First-principles data

* bixbyite In2O3 (Ia-3), Zn on In's site next to Zn on In's site, charge -1, spin 1/2, on the In site with 6 O at a mean 2.18 Å and the In site with 6 O at a mean 2.19 Å, about C1 symmetry: DFT-HSE06 (remark: this charge is never the stable one) net spin on all the In atoms -0.02 electrons, net spin on all the O atoms 1.01 electrons, net spin on all the Zn atoms 0.01 electrons
* zinc-blende InP (F-43m), P on In's site next to Si on In's site, charge +2, spin 1/2, about Cs symmetry: DFT-HSE06 net spin on all the In atoms 0.09 electrons, net spin on all the P atoms 0.86 electrons, net spin on all the Si atoms 0.05 electrons